Simulation summary

## 4Hb-tantalum disulfide (P6_3/mmc, No. 194), -0.5% equibiaxial strain in (0001)
HSE06+D3(BJ) results
computed band gap: 0.0 eV

## rhombohedral SrLaNO (R3m, No. 160)
PET-OMat-S (machine-learned potential) results
V/N: 18 Å^3/atom

## monoclinic SrCaNBr (P2/m, No. 10)
DFT-LDA results
average ε∞: 5.166
n∞ (orientational average): 2.273

## orthorhombic Mg2ZrO4 (Pbam, No. 55)
rigid-ion Morse (force field) results
V/N: 12 Å^3/atom